AlBN2 in P3m1, +1.5% biaxial strain in the (0001) plane by HSE06@PBE -> computed lowest direct bandgap 5.703 eV
trigonal ordered WSe<sub>0.5</sub>Te<sub>1.5</sub> in P3m1, #156, ε = +2.4% along [11-20], all other strain components zero by PBE0 -> computed lowest direct bandgap 1.865 eV
monoclinic Cd1 Na2 Se4 Sn1 in C2/m, #12, (010) in-plane biaxial strain of -2.25% by HSE -> computed lowest direct bandgap 1.270 eV
tetragonal ordered Sc<sub>0.25</sub>In<sub>0.25</sub>Al<sub>0.5</sub>N in I-4, #82 by GGA-PBE -> computed lowest direct bandgap 2.669 eV